DFT results

An O atom (neighbours Ga at 1.87 Å (which has 4 O), Zn at 2.09 Å (4 O), In at 2.15 Å (5 O), In at 2.27 Å (6 O); 2.25 Å from the defect) at an O vacancy (charge +2; the missing O was bonded to 2 In, 1 Ga and 1 Zn; nearest metals In at 2.0 Å, Zn at 2.1 Å, Ga at 2.3 Å, In at 2.8 Å and In at 2.8 Å) in amorphous InGaZnO4 (cooled at 3 K/ps) was studied in HSE06 ΔSCF on r²SCAN geometries (remark: not checked against measurements; a learned potential made the glass; includes a lasting rearrangement of the glass; without the cell's charged background, about 0.2 eV higher per unit of positive charge), where its core-electron binding energy shift ΔCEBE of O 1s from the O mean in the defect-free film equals 0.04 eV. Within r²SCAN ΔSCF, the complex formed by the tin vacancy and the hydrogen interstitial (V_Sn–H_i) in rutile tin dioxide [No. 136] (charge -3, atom: O with 2 Sn at 1.93 to 1.95 Å, 2.2 Å from the defect) (remark: such values missed their lab check) is found to have a ΔEB(O 1s) relative to the perfect crystal of -2.62 eV, an initial-state component of the oxygen 1s XPS chemical shift, referenced to the defect-free host of -2.67 eV and a final-state contribution to the O 1s core-level shift relative to the perfect crystal of 0.05 eV. An O atom (bonded to 1 H at 0.97 Å and 2 Hf at 2.19 Å; bonded to the added H; 0.7 Å into the monoclinic HfO2 from the interface) at an O vacancy with added 2 H (charge +4; 1.6 Å into the monoclinic HfO2 from the interface) in a stack of monoclinic HfO2(001)/amorphous SiO2 stack was studied in HSE06 ΔSCF (remark: atoms' shifts narrowly missed their lab check; one small model of the interface; the passivant doesn't stay bonded at the defect), where its O 1s BE shift vs. the mean BE inside defect-free m-HfO2 equals 3.03 eV. An O atom (in O4Ru; bonded to Ru, and to 2 Si of the surface; O-Ru 2.26 Å, O-surface Si 1.65 to 1.72 Å; one of 2 alike) of reacted RuO4 (split into Ru (on Si) and 4 × O (on Si)) on Si(100)-(2×1):Cl with Cl–Si–Si–Cl dimers (0.85 nm⁻² coverage) was studied in HSE06 ΔSCF on r²SCAN+rVV10 geometries (remark: not checked against measurements; other products may be lower; less sure, as electrons probably drifted into a level that the hole pulls down), where its O 1s binding energy shift relative to O bonded to Ru in gas-phase RuO4 equals -2.04 eV.